Sr2Al2O5 (Ima2) by DFT-HSE06 → calculated least direct gap 4.57 eV, calculated band gap with spin-orbit coupling 4.57 eV
Pb4(CO3)Cl6·H2O (P21/m), (110) surface by HSE06, as a correction to r2SCAN+rVV10 → ionisation energy by HSE06 7.73 eV, electron affinity by HSE06 3.19 eV
InMn$_{7}$N$_{2}$ (P4/mmm, no. 123) by r2SCAN+rVV10 → density 6.81 g/cm³, energy above competing phases -1 meV/atom, cohesive energy 4.00 eV/atom, states at Fermi level 0.54 per eV per atom
Ca$_{2}$MgZn$_{3}$ (R$\bar{3}$m, no. 166) by r2SCAN+rVV10 → bulk modulus 47 GPa
Ag$_{8}$Na$_{3}$Rb (R3m, no. 160) by DFT-r2SCAN → density 6.44 g/cm³, energy above competing phases 41 meV/atom, cohesive energy 2.26 eV/atom, states at Fermi level 0.28 per eV per atom
MgTe$_{5}$Zn$_{4}$ (I$\bar{4}$, no. 82) by the study of doping limits (r2SCAN+rVV10, against HSE06's band edges) → n-type doping limit below the conduction-band bottom 0.54 eV, p-type doping limit above the valence-band top -0.28 eV
Ba$_{4}$S$_{11}$Sb$_{4}$ (Pnnm, no. 58) by r2SCAN+rVV10 → net magnetic moment 0.0 μB per atom
Pd$_{5}$Se$_{4}$ (P2$_{1}$/c, no. 14) by r2SCAN+rVV10 → shear modulus 30 GPa, Young's modulus 83 GPa